With GGA-PBEsol, we obtain for the (100) surface of Cu2AlTeSe2 (Cmc21) (17.7 Å film) a density of states within about 0.2 eV of the Fermi level of 0.569 states/eV per atom.

With DFT-LDA, we obtain for Ni2AuAgSn4(010) surface (C2/m, #12) (10.2 Å film) a density of states within about 0.2 eV of the Fermi level of 0.589 states/eV per atom.

Calculations on a (001) film of Au5Zn2Ga2 (about 10 Å thick (on the ordered crystal's own axes), with Cu for the outermost Au) with DFT-LDA yield a density of states within about 0.2 eV of the Fermi level of 0.269 states/eV per atom.

Calculations on RuRh2Pt(110) surface (P4mm, #99) (7.6 Å film) with DFT-LDA yield a density of states within about 0.2 eV of the Fermi level of 1.553 states/eV per atom.

With vdW-DF3-opt2, we obtain for Ir2Rh(101) surface (I4/mmm, #139) (10.5 Å film) a density of states within about 0.2 eV of the Fermi level of 1.241 states/eV per atom.

Calculations on ScHfIrPd (F-43m) with GGA-PBEsol yield a density of states within about 0.2 eV of the Fermi level of 0.656 states/eV per atom, a mean Fermi velocity of 4.815 10⁵ m/s, a shear modulus (Hill average) of 41.70 GPa, a Young's modulus (Hill average) of 115.8 GPa, an elastic constant C11 of 200.7 GPa and an elastic constant C12 of 159.7 GPa.

With GAM, we obtain for SrRh2Zn (R-3m) a density of states within about 0.2 eV of the Fermi level of 0.800 states/eV per atom and a mean Fermi velocity of 1.979 10⁵ m/s.

Calculations on the (001) surface of TiTa6W5 (Immm) (6.8 Å film) with r2SCAN meta-GGA yield a density of states within about 0.2 eV of the Fermi level of 1.018 states/eV per atom.

Calculations on LiCu2Si(110) surface (Fm-3m, #225) (8.0 Å film) with PBEsol+D3(BJ) yield a density of states within about 0.2 eV of the Fermi level of 0.318 states/eV per atom.

With HSE06 hybrid DFT, we obtain for a (100) film of SrPd2Sb2 (about 14 Å thick, with Pt for the outermost Pd) a density of states within about 0.2 eV of the Fermi level of 0.382 states/eV per atom.

With r2SCAN meta-GGA, we obtain for Sc5IrNi4(110) surface (P4/mmm, #123) (4.4 Å film) (remark: doubtful) a density of states within about 0.2 eV of the Fermi level of 0.752 states/eV per atom.

With r²SCAN+SOC, we obtain for TiNb2Ge6(001) surface (C222, #21) (20.3 Å film) a density of states within about 0.2 eV of the Fermi level of 0.551 states/eV per atom.